Simulation summary

Q: What does DFT-PBEsol give for orthorhombic GeSiCSn in Pmm2, no. 25?
A: The mean density of states in a window of roughly ±0.2 eV centred on E$_F$ is 0.306 states/eV per atom and the Fermi velocity averaged over the Fermi surface is 7.916 10⁵ m/s.

Task: estimate the DFT (LDA) result for cubic YHfFe$_4$ in F$\bar{4}$3m, no. 216 (nonmagnetic calculation).
Answer: mean density of states in a window of roughly ±0.2 eV centred on E$_F$ 1.767 states/eV per atom

Q: What does DFT-PBEsol give for Ti2HfCN2 in P3m1 (-4.5% biaxial strain in the (11-20) plane, other dimensions held)?
A: The mean density of states in a window of roughly ±0.2 eV centred on E$_F$ is 0.310 states/eV per atom, the elastic strain energy is 100.3 meV atom⁻¹ and the direction-averaged in-plane stress σ$_{ip}$ (positive for tension) is -38.34 GPa.

Task: estimate the PBE+D3(BJ) result for trigonal ZrV$_2$SSe$_5$ in P3m1, no. 156 (-2.4% (0001) biaxial strain).
Answer: mean density of states in a window of roughly ±0.2 eV centred on E$_F$ 0.452 states/eV per atom, spin polarization near the Fermi level 5.02 %, maximum atom-resolved spin moment 0.778 μB, elastic strain energy 7.604 meV atom⁻¹ and direction-averaged in-plane stress σ$_{ip}$ (positive for tension) -2.361 GPa

Task: estimate the r2SCAN+rVV10 result for Ti2ZrMoSi4 in Pmm2.
Answer: mean density of states in a window of roughly ±0.2 eV centred on E$_F$ 0.576 states/eV per atom

Task: estimate the revPBE result for FeZnB8 in C2/m.
Answer: mean density of states in a window of roughly ±0.2 eV centred on E$_F$ 0.250 states/eV per atom

Task: estimate the DFT-PBEsol result for cubic AgAl in Fd$\bar{3}$m, no. 227.
Answer: mean density of states in a window of roughly ±0.2 eV centred on E$_F$ 0.453 states/eV per atom and Fermi velocity averaged over the Fermi surface 8.995 10⁵ m/s

Task: estimate the SCAN result for fluorite-type CoSi2 in Fm-3m.
Answer: mean density of states in a window of roughly ±0.2 eV centred on E$_F$ 0.319 states/eV per atom and Fermi velocity averaged over the Fermi surface 7.975 10⁵ m/s

Q: What does DFT-PBE give for tetragonal HfZr$_2$N$_3$ in I4/mmm, no. 139?
A: The mean density of states in a window of roughly ±0.2 eV centred on E$_F$ is 0.318 states/eV per atom.

Task: estimate the DFT-PBE result for rhombohedral Ti$_4$MoN$_5$ in R$\bar{3}$m, no. 166 (+1.5% strain applied along the [0001] axis).
Answer: mean density of states in a window of roughly ±0.2 eV centred on E$_F$ 0.422 states/eV per atom

Q: What does DFT-PBEsol give for tetragonal BaPbNb$_2$O$_6$ in P4mm, no. 99 (+1% (001) biaxial strain)?
A: The mean density of states in a window of roughly ±0.2 eV centred on E$_F$ is 0.296 states/eV per atom and the direction-averaged in-plane stress σ$_{ip}$ (positive for tension) is 3.526 GPa.

Q: What does rSCAN give for hexagonal ordered W$_{0.5}$Mo$_{0.5}$N in P6$_3$/mmc, no. 194 ((0001)-plane biaxial strain: +1.6%, cell clamped out of plane)?
A: The mean density of states in a window of roughly ±0.2 eV centred on E$_F$ is 0.355 states/eV per atom.

Task: estimate the RPBE result for orthorhombic PtPdNiSi in Pmc2$_1$, no. 26.
Answer: mean density of states in a window of roughly ±0.2 eV centred on E$_F$ 0.567 states/eV per atom

Q: What does DFT (r2SCAN) give for cubic Mo$_2$Co in Fm$\bar{3}$m, no. 225 (remark: not the ground state)?
A: The mean density of states in a window of roughly ±0.2 eV centred on E$_F$ is 0.967 states/eV per atom, the Fermi velocity averaged over the Fermi surface is 4.229 10⁵ m/s and the spin polarization near the Fermi level is -13.15 %.

Q: What does DFT (LDA) give for NaCl-type cerium monoantimonide (-1% (001) biaxial strain) (remark: doubtful)?
A: The mean density of states in a window of roughly ±0.2 eV centred on E$_F$ is 3.385 states/eV per atom and the spin polarization near the Fermi level is 94.97 %.

Q: What does DFT (LDA) give for orthorhombic TiVO$_4$ in Cmmm, no. 65 (+3% (001) biaxial strain) (remark: doubtful: the average over energy may be far from the value at the Fermi level itself, and can even change the other way)?
A: The mean density of states in a window of roughly ±0.2 eV centred on E$_F$ is 0.461 states/eV per atom.

Q: What does DFT-PBE give for Li2BiNbSe6 in P4/m?
A: The mean density of states in a window of roughly ±0.2 eV centred on E$_F$ is 0.345 states/eV per atom.

Task: estimate the DFT-PBEsol result for WRuP2Cl2 in P-6m2.
Answer: mean density of states in a window of roughly ±0.2 eV centred on E$_F$ 0.462 states/eV per atom

Q: What does DFT (LDA) give for trigonal GeSSe in P$\bar{3}$m1, no. 164?
A: The mean density of states in a window of roughly ±0.2 eV centred on E$_F$ is 0.216 states/eV per atom.

Task: estimate the DFT (LDA) result for rocksalt lanthanum monotelluride in Fm$\bar{3}$m, no. 225.
Answer: mean density of states in a window of roughly ±0.2 eV centred on E$_F$ 0.699 states/eV per atom and Fermi velocity averaged over the Fermi surface 6.300 10⁵ m/s

Q: What does r2SCAN+rVV10 give for Si3GeSn2 in Imm2 (+3% uniaxial strain along [010], other dimensions held)?
A: The mean density of states in a window of roughly ±0.2 eV centred on E$_F$ is 0.079 states/eV per atom.

Q: What does r2SCAN+rVV10 give for orthorhombic NbMoN$_2$ in Imm2, no. 44 (-1.5% (001) biaxial strain)?
A: The mean density of states in a window of roughly ±0.2 eV centred on E$_F$ is 0.361 states/eV per atom.

When Ir (Fm-3m) is measured, the shear modulus is 214 GPa, the Young's modulus is 527 GPa (dynamic), the C11 is 580 GPa (single crystal, 300 K) and the C12 is 242 GPa (single crystal, 300 K).
Q: What does DFT-PBE give for iridium?
A: The mean density of states in a window of roughly ±0.2 eV centred on E$_F$ is 0.936 states/eV per atom, the Fermi velocity averaged over the Fermi surface is 7.768 10⁵ m/s, the Voigt–Reuss–Hill shear modulus is 221.9 GPa, the Hill Young's modulus E$_H$ is 549.8 GPa, the C11 is 589.6 GPa and the C12 is 231.4 GPa.

Q: What does DFT (LDA) give for orthorhombic Pt$_3$Ni$_2$Ge$_2$Si$_3$ in Cmmm, no. 65 (4 GPa)?
A: The mean density of states in a window of roughly ±0.2 eV centred on E$_F$ is 0.411 states/eV per atom.